| compound | case | theory | remark | ⟨d⟩ of the stretching bonds [angstrom] |
|---|---|---|---|---|
| α-cristobalite SiO2(101) with 4.9 single silanols per nm² | band of the O-H stretch of hydrogen-bonded OH bonded to Si (the highest in wavenumber of 3 such; one mode per cell) at the reacting site after the step O-SiMe3* + Sn(NMe2)4 → O-Sn(NMe2)3* + SiMe3(NMe2) (earlier: SiMe3(NMe2) binds at O-H and loses NMe2 as HNMe2), 1.6 nm² cell | PBEsol | the product may have lower forms | 0.994 |